DFT results

| Formula | Symmetry | Functional | Result |
|---|---|---|---|
| tetragonal ordered AgIn0.5Ga0.5Te2 | I-4 | r²SCAN with spin–orbit coupling | spin-orbit splitting energy Δ_0 of the valence band 0.66 eV; spin-orbit-induced spin splitting in the valence band 7 meV; linear spin-splitting coefficient for holes 0.31 eV Å; spin-splitting energy ΔE (CB) 0.00 meV; spin-splitting coefficient α for conduction electrons 0.09 eV Å |
| rhombohedral Ba3YScS6 | R-3c | r²SCAN with spin–orbit coupling | spin-orbit splitting energy Δ_0 of the valence band 0.12 eV; spin-orbit-induced spin splitting in the valence band 0.00 meV; linear spin-splitting coefficient for holes 0.00 eV Å; spin-splitting energy ΔE (CB) 0.00 meV; spin-splitting coefficient α for conduction electrons 0.00 eV Å |
| orthorhombic ordered Ba0.25Sr0.25Ca0.5S | Imma | r²SCAN with spin–orbit coupling | spin-orbit splitting energy Δ_0 of the valence band 0.11 eV; spin-orbit-induced spin splitting in the valence band 0.00 meV; linear spin-splitting coefficient for holes 0.00 eV Å; spin-splitting energy ΔE (CB) 0.00 meV; spin-splitting coefficient α for conduction electrons 0.00 eV Å |
| rhombohedral CaLaAsTe | R3m | r²SCAN with spin–orbit coupling | spin-orbit splitting energy Δ_0 of the valence band 0.50 eV; spin-orbit-induced spin splitting in the valence band 0.00 meV; spin-splitting energy ΔE (CB) 0.00 meV; spin-splitting coefficient α for conduction electrons 0.17 eV Å |
| HgAl2S4 | Fd-3m | r²SCAN with spin–orbit coupling | spin-orbit splitting energy Δ_0 of the valence band 0.095 eV; spin-orbit-induced spin splitting in the valence band 0.00 meV; linear spin-splitting coefficient for holes 0.00 eV Å; spin-splitting energy ΔE (CB) 0.00 meV; spin-splitting coefficient α for conduction electrons 0.00 eV Å |
| β-NaFeO2-type LiInSe2 | - | r²SCAN with spin–orbit coupling | spin-orbit splitting energy Δ_0 of the valence band 0.38 eV; spin-orbit-induced spin splitting in the valence band 0.00 meV; linear spin-splitting coefficient for holes 0.12 eV Å; spin-splitting energy ΔE (CB) 0.00 meV |
| cubic Au3NbSe4 | P-43m | r²SCAN with spin–orbit coupling | spin-orbit splitting energy Δ_0 of the valence band 0.052 eV; spin-orbit-induced spin splitting in the valence band 0.00 meV; spin-splitting energy ΔE (CB) 0.00 meV |
| rhombohedral Y2Te3 | R-3 | r²SCAN with spin–orbit coupling | spin-orbit splitting energy Δ_0 of the valence band 0.91 eV; spin-orbit-induced spin splitting in the valence band 0.00 meV; linear spin-splitting coefficient for holes 0.00 eV Å; spin-splitting energy ΔE (CB) 0.00 meV; spin-splitting coefficient α for conduction electrons 0.00 eV Å |
| tetragonal ordered CuGa0.5Al0.5Te2 | I-42m | r²SCAN with spin–orbit coupling | spin-orbit splitting energy Δ_0 of the valence band 0.51 eV; spin-orbit-induced spin splitting in the valence band 0.00 meV; linear spin-splitting coefficient for holes 0.09 eV Å; spin-splitting energy ΔE (CB) 14 meV; spin-splitting coefficient α for conduction electrons 0.46 eV Å |
| Ca2CdAsP | Cmc21 | r²SCAN with spin–orbit coupling | spin-orbit splitting energy Δ_0 of the valence band 0.13 eV; spin-orbit-induced spin splitting in the valence band 0.00 meV; linear spin-splitting coefficient for holes 0.12 eV Å; spin-splitting energy ΔE (CB) 0.00 meV; spin-splitting coefficient α for conduction electrons 0.06 eV Å |
| tetragonal Cu4HfTe4 | I-42m | r²SCAN with spin–orbit coupling | spin-orbit splitting energy Δ_0 of the valence band 0.19 eV; spin-orbit-induced spin splitting in the valence band 0.00 meV; spin-splitting energy ΔE (CB) 56 meV |
| tetragonal Ga2SiS | I-42d | r²SCAN with spin–orbit coupling | spin-orbit splitting energy Δ_0 of the valence band 0.056 eV; spin-orbit-induced spin splitting in the valence band 16 meV; linear spin-splitting coefficient for holes 0.24 eV Å; spin-splitting energy ΔE (CB) 15 meV |